First-principles data

We ran DFT (LDA) on hexagonal YIrAl (space group P-62m, #189) (same cell size and shape as UIrAl) and found that its mean density of states in a window of roughly ±0.2 eV centred on EF is 0.744 states/eV per atom.
We ran HISS+SOC on ZrPdGe (space group P63mc) and found that its mean density of states in a window of roughly ±0.2 eV centred on EF is 0.216 states/eV per atom and its ΔE (vs. Pnma phase) is 90.45 meV per atom.
When rhombohedral Fe2Co2Pd3 (space group R3m, #160) ((0001) in-plane biaxial strain of +1.6%) is calculated with DFT-r2SCAN, the mean density of states in a window of roughly ±0.2 eV centred on EF is 0.587 states/eV per atom, the spin polarization P close to the Fermi level is -50.56 %, the highest spin magnetic moment among all atomic sites is 3.200 μB, the total energy per atom referenced to zero strain is 6.185 meV per atom and the average in-plane stress (σxx + σyy)/2 (tensile > 0) is 4.598 GPa.
When La2Zn5In3 (space group P-4m2) is calculated with r²SCAN+SOC (remark: doubtful), the mean density of states in a window of roughly ±0.2 eV centred on EF is 0.317 states/eV per atom.
We ran DFT-r2SCAN on monoclinic Co2Hf3Si4 (space group C2/m, #12) and found that its mean density of states in a window of roughly ±0.2 eV centred on EF is 0.526 states/eV per atom.
When monoclinic Ta7W (space group C2/m, #12) is calculated with DFT-PBEsol, the mean density of states in a window of roughly ±0.2 eV centred on EF is 1.111 states/eV per atom.
When tetragonal KScRu2O6 (space group P4/mmm, #123) (at 6 gigapascals) is calculated with DFT-PBEsol, the mean density of states in a window of roughly ±0.2 eV centred on EF is 0.588 states/eV per atom.
When tetragonal La2NiAl4Si2 (space group I4/mmm, #139) is calculated with DFT-r2SCAN, the mean density of states in a window of roughly ±0.2 eV centred on EF is 0.586 states/eV per atom.
We ran DFT-HSE06 on tetragonal SmRuGe (space group P4/nmm, #129) (same cell size and shape as SmFeGe) and found that its mean density of states in a window of roughly ±0.2 eV centred on EF is 0.416 states/eV per atom, its spin polarization P close to the Fermi level is 10.34 % and its highest spin magnetic moment among all atomic sites is 5.355 μB.
When trigonal V2Nb2CN (space group P3m1, #156) is calculated with WC, the mean density of states in a window of roughly ±0.2 eV centred on EF is 0.476 states/eV per atom.
We ran r²SCAN+SOC on orthorhombic ordered LaTiHf0.5Zr0.5Pt2 (space group C222, #21) (same cell size and shape as La2Sc2HfZrPt4) and found that its mean density of states in a window of roughly ±0.2 eV centred on EF is 0.804 states/eV per atom.
When rhombohedral Ti3MnS6 (space group R-3, #148) is calculated with WC, the mean density of states in a window of roughly ±0.2 eV centred on EF is 0.433 states/eV per atom, the spin polarization P close to the Fermi level is -22.53 % and the highest spin magnetic moment among all atomic sites is 2.754 μB.
When rhombohedral CuInSn2O6 (space group R3, #146) (uniaxial strain ∥ [11-20]: -2%) is calculated with OFR2 (remark: doubtful: the average over energy may be far from the value at the Fermi level itself, and can even change the other way), the mean density of states in a window of roughly ±0.2 eV centred on EF is 0.613 states/eV per atom.
We ran LAK on hexagonal Zr2PbP (space group P63/mmc, #194) (remark: doubtful: the average over energy may be far from the value at the Fermi level itself, and can even change the other way) and found that its mean density of states in a window of roughly ±0.2 eV centred on EF is 0.708 states/eV per atom.
We ran DFT-PBEsol on monoclinic TiMo3N4 (space group P2/m, #10) ((001) in-plane biaxial strain of +4.5%, no out-of-plane cell relaxation) and found that its mean density of states in a window of roughly ±0.2 eV centred on EF is 0.497 states/eV per atom, its total energy per atom referenced to zero strain is 86.67 meV per atom and its average in-plane stress (σxx + σyy)/2 (tensile > 0) is 28.82 GPa.
When hexagonal ordered Cd2PdGa0.5Al0.5 (space group P-6m2, #187) ((0001) in-plane biaxial strain of +2.4%, no out-of-plane cell relaxation) is calculated with DFT-HSE06, the mean density of states in a window of roughly ±0.2 eV centred on EF is 0.203 states/eV per atom.